{"formula": "In-Zn-O in the amorphous phase (In:Zn at. ratio 2:1)", "case": "Zn atom (bonded to 5 O; 3.99 Å from the defect) at an O vacancy (charge 0; the missing O was bonded to 3 In; nearest metals In at 1.6 Å, In at 2.0 Å, In at 2.4 Å, Zn at 3.1 Å and In at 3.5 Å)", "xc": "HSE06 on r²SCAN geometries", "remark": "such values missed their lab check; a learned potential made the glass", "⁶⁷Zn quadrupolar coupling constant C_Q [MHz]": -16.2}
{"formula": "non-crystalline In–Ga–Zn oxide with [In]:[Ga]:[Zn] = 1:3:6", "case": "Zn atom (with a share of the trapped electrons; neighbours O at 1.95, 1.98 and 2.13 Å; nearest metal Zn at 2.42 Å; 4.72 Å from the defect) at interstitial H (charge -1; as a hydroxyl; nearest metals Zn at 2.6 Å, Zn at 2.7 Å, Zn at 2.9 Å, Ga at 3.0 Å and In at 3.2 Å)", "xc": "DFT (r2SCAN)", "remark": "such values missed their lab check; a learned potential made the glass; it may ionize in a larger cell; metals trap two of the electrons, and in HSE06 such forms are almost never as stable as charge +1", "⁶⁷Zn quadrupolar coupling constant C_Q [MHz]": 24.2, "η_Q": 0.38}
{"formula": "amorphous Ga-Zn oxide (Ga:Zn = 1:2)", "case": "Zn atom (bonded to 4 O; 3.61 Å from the defect) at an O vacancy (charge +2; the missing O was bonded to 1 Ga and 3 Zn; nearest metals Zn at 2.3 Å, Zn at 2.4 Å, Zn at 2.7 Å, Ga at 3.0 Å and Ga at 3.5 Å)", "xc": "HSE06 on r²SCAN geometries", "remark": "such values missed their lab check; a learned potential made the glass", "⁶⁷Zn quadrupolar coupling constant C_Q [MHz]": 3.3}
{"formula": "Ga-Zn-O in the amorphous phase (Ga:Zn at. ratio 1:1)", "case": "Zn atom (bonded to 4 O; 2.28 Å from the defect) at an O vacancy holding two H (charge +2; as one H on metal and a hydroxyl; the missing O was bonded to 2 Ga and 1 Zn; nearest metals Ga at 1.7 Å, Ga at 1.9 Å, Zn at 2.3 Å, Zn at 2.7 Å and Ga at 3.4 Å)", "xc": "HSE06 on r²SCAN geometries", "remark": "such values missed their lab check; a learned potential made the glass", "⁶⁷Zn quadrupolar coupling constant C_Q [MHz]": 30.4}
{"formula": "Ga-Zn-O in the amorphous phase (Ga:Zn at. ratio 2:1)", "case": "Zn atom (bonded to 4 O; 2.80 Å from the defect) at an O vacancy (charge +2; the missing O was bonded to 2 Ga and 2 Zn; nearest metals Ga at 2.2 Å, Zn at 2.4 Å, Ga at 2.4 Å, Zn at 2.7 Å and Zn at 2.8 Å)", "xc": "DFT (r2SCAN)", "remark": "such values missed their lab check; a learned potential made the glass", "⁶⁷Zn quadrupolar coupling constant C_Q [MHz]": 19.5, "η_Q": 0.54}
{"formula": "Ga-Zn-O in the amorphous phase (Ga:Zn at. ratio 1:5)", "case": "Zn atom (bonded to 4 O; 3.71 Å from the defect) at an O vacancy (charge 0; the missing O was bonded to 1 Ga and 3 Zn; nearest metals Zn at 1.5 Å, Zn at 1.6 Å, Zn at 1.6 Å, Ga at 2.6 Å and Zn at 3.2 Å)", "xc": "HSE06 on r²SCAN geometries", "remark": "such values missed their lab check; a learned potential made the glass", "⁶⁷Zn quadrupolar coupling constant C_Q [MHz]": -9.9}
{"formula": "non-crystalline In–Ga–Zn oxide with [In]:[Ga]:[Zn] = 1:2:1", "case": "Zn atom (bonded to 4 O; 2.51 Å from the defect) at interstitial H (charge +1; as a hydroxyl; nearest metals Ga at 2.5 Å, Zn at 2.5 Å, Zn at 2.6 Å, In at 2.8 Å and Ga at 3.0 Å)", "xc": "DFT (r2SCAN)", "remark": "such values missed their lab check; a learned potential made the glass", "⁶⁷Zn quadrupolar coupling constant C_Q [MHz]": 21.4, "η_Q": 0.57}
{"formula": "amorphous In-Ga-Zn oxide (In:Ga:Zn = 1:1:4)", "case": "Zn atom (with a share of the trapped electrons; neighbours O at 2.02, 2.04 and 2.08 Å; nearest metal Ga at 2.56 Å; 1.73 Å from the defect) at an O vacancy (charge 0; the missing O was bonded to 1 Ga and 2 Zn; nearest metals Ga at 1.5 Å, Zn at 1.7 Å, Zn at 2.2 Å, Zn at 3.1 Å and Zn at 3.2 Å)", "xc": "DFT (r2SCAN)", "remark": "such values missed their lab check; a learned potential made the glass", "⁶⁷Zn quadrupolar coupling constant C_Q [MHz]": 12.2, "η_Q": 0.51}
{"formula": "non-crystalline In–Ga–Zn oxide with [In]:[Ga]:[Zn] = 5:1:6", "case": "Zn atom (bonded to 4 O; 3.15 Å from the defect) at an O vacancy holding one H (charge -1; as H on metal; the missing O was bonded to 2 In and 2 Zn; nearest metals Zn at 1.8 Å, In at 1.9 Å, In at 1.9 Å, Zn at 2.5 Å and Zn at 3.1 Å)", "xc": "HSE06 on r²SCAN geometries", "remark": "such values missed their lab check; a learned potential made the glass; the structure isn't a minimum in HSE06; metals trap two of the electrons, and in HSE06 such forms are almost never as stable as charge +1", "⁶⁷Zn quadrupolar coupling constant C_Q [MHz]": -17.2}
{"formula": "Ga-Zn-O in the amorphous phase (Ga:Zn at. ratio 5:1)", "case": "Zn atom (bonded to 5 O at 1.91 to 2.39 Å), no defects, quench #7", "xc": "DFT (r2SCAN)", "remark": "such values missed their lab check; a learned potential made the glass; the sign means little, as η is near 1", "⁶⁷Zn quadrupolar coupling constant C_Q [MHz]": -25.3, "η_Q": 0.93}
{"formula": "amorphous In-Ga-Zn oxide (In:Ga:Zn = 3:2:1)", "case": "Zn atom (bonded to 4 O; 3.21 Å from the defect) at an O vacancy holding one H (charge -1; as H on metal; the missing O was bonded to 1 In, 1 Ga and 1 Zn; nearest metals In at 1.7 Å, Ga at 1.8 Å, Ga at 2.7 Å, Ga at 3.1 Å and In at 3.7 Å)", "xc": "HSE06 on r²SCAN geometries", "remark": "such values missed their lab check; a learned potential made the glass; metals trap two of the electrons, and in HSE06 such forms are almost never as stable as charge +1; includes a lasting rearrangement of the glass", "⁶⁷Zn quadrupolar coupling constant C_Q [MHz]": 17.5}
{"formula": "amorphous In-Zn oxide (In:Zn = 1:2)", "case": "Zn atom (bonded to 4 O; 2.99 Å from the defect) at an O vacancy holding two H (charge +2; as one H on metal and a hydroxyl; the missing O was bonded to 2 In and 2 Zn; nearest metals In at 2.1 Å, Zn at 2.1 Å, Zn at 2.4 Å, In at 2.8 Å and Zn at 3.0 Å)", "xc": "LAK on r²SCAN geometries", "remark": "such values missed their lab check; a learned potential made the glass", "⁶⁷Zn quadrupolar coupling constant C_Q [MHz]": 31.0}
{"formula": "non-crystalline In–Ga–Zn oxide with [In]:[Ga]:[Zn] = 2:3:1", "case": "Zn atom (neighbours O at 1.94, 1.99, 2.02 and 2.08 Å; nearest metal Ga at 3.08 Å; 3.8 Å from the defect) at an O vacancy (charge +2; the missing O was bonded to 1 In, 2 Ga and 1 Zn; nearest metals In at 2.0 Å, Ga at 2.0 Å, Zn at 2.2 Å, Ga at 2.4 Å and Ga at 3.4 Å)", "xc": "LAK on r²SCAN geometries", "remark": "such values missed their lab check; a learned potential made the glass; includes a lasting rearrangement of the glass", "⁶⁷Zn quadrupolar coupling constant C_Q [MHz]": 22.5, "η_Q": 0.60}
{"formula": "amorphous In-Ga-Zn oxide (In:Ga:Zn = 2:1:3)", "case": "Zn atom (bonded to 4 O; 3.06 Å from the defect) at an O vacancy (charge +2; the missing O was bonded to 1 In and 3 Zn; nearest metals Zn at 1.9 Å, Zn at 2.1 Å, In at 2.5 Å, Zn at 2.6 Å and Zn at 3.1 Å)", "xc": "HSE06 on r²SCAN geometries", "remark": "such values missed their lab check; a learned potential made the glass", "⁶⁷Zn quadrupolar coupling constant C_Q [MHz]": -13.2}
{"formula": "amorphous In-Zn oxide (In:Zn = 1:3)", "case": "Zn atom (bonded to 4 O; 3.92 Å from the defect) at an O vacancy with one H 3.2 Å away (charge -1; as H on metal; the missing O was bonded to 4 Zn; the metals nearest to the vacant site are Zn at 1.5 Å, Zn at 1.6 Å, Zn at 2.0 Å, Zn at 2.7 Å and Zn at 3.2 Å)", "xc": "HSE06 on r²SCAN geometries", "remark": "such values missed their lab check; a learned potential made the glass; it may ionize in a larger cell; metals trap two of the electrons, and in HSE06 such forms are almost never as stable as charge +1", "⁶⁷Zn quadrupolar coupling constant C_Q [MHz]": 19.4}
{"formula": "non-crystalline In–Ga–Zn oxide with [In]:[Ga]:[Zn] = 4:1:1", "case": "Zn atom (neighbours O at 1.86, 1.91, 2.01 and 2.17 Å; nearest metal In at 3.10 Å; 3.87 Å from the defect) at interstitial H (charge +1; as a hydroxyl; nearest metals Ga at 2.7 Å, Ga at 2.7 Å, In at 2.8 Å, In at 2.8 Å and In at 3.0 Å)", "xc": "DFT (r2SCAN)", "remark": "such values missed their lab check; a learned potential made the glass", "⁶⁷Zn quadrupolar coupling constant C_Q [MHz]": -26.5, "η_Q": 0.74}